Calculations on chlorine substituting for oxygen in MgZnO2 in R-3m (substitution level 1/14) with DFT-PBEsol yield a substitution energy of 4.84 eV. With PBE+D3(BJ), we obtain for germanium substituting for silicon in PbSiC2 in P-4m2 (substitution level 1/8) (remark: doubtful: it includes the strain energy of another functional's geometry) a substitution energy of 1.05 eV. Calculations on carbon substituting for nitrogen (next to 3 Mo and 3 W) in WMo3N4 in P-6m2 (substitution level 1/16) with PET-MAD-S 1.6 (machine-learned potential) yield a substitution energy of 0.42 eV. With r²SCAN+D3(BJ), we obtain for phosphorus substituting for selenium (next to 1 Pt and 2 Sn) in SnPtS2Se2 in Pm (substitution level 1/8) a substitution energy of 1.67 eV. With SevenNet-l3i5 (machine-learned potential), we obtain for fluorine substituting for oxygen (next to 2 Hf) in Ba3HfTi2O9 in Cmm2 (substitution level 1/18) a substitution energy of -0.12 eV. Calculations on carbon substituting for nitrogen (site 2 of 5) in Ga6N5P in P3m1 (substitution level 1/15) with MACE-MPA-0 (machine-learned potential) yield a substitution energy of 2.24 eV. Calculations on O substituting for As (next to 2 Al, 2 Ga and 2 Sc) in ScGaAl2As4 in I4/mmm (1 in 16) with MACE-MPA-0 (machine-learned potential) yield a substitution energy of -3.60 eV. With r²SCAN+rVV10+SOC, we obtain for Ge substituting for Al (site 1 of 3) in InAl3O6 in R3 (1 in 12) (remark: doubtful: it includes the strain energy of another functional's geometry) a substitution energy of 6.61 eV.